First-principles data

We ran r2SCAN on TaZr5Ge4 (P4/m, No. 83) and found that its states at the Fermi level per eV per atom of its element (Zr 4d) is 0.82, its states at the Fermi level per eV per atom of its element (Ta 5d) is 0.92, its states at the Fermi level per eV per atom of its element (Ge 4s) is 0.006 and its states at the Fermi level per eV per atom of its element (Ge 4p) is 0.091.
When Li4KCsSb2 (Pmm2, No. 25) is calculated with r2SCAN+rVV10, the distance to the next valence band is 0.35 eV.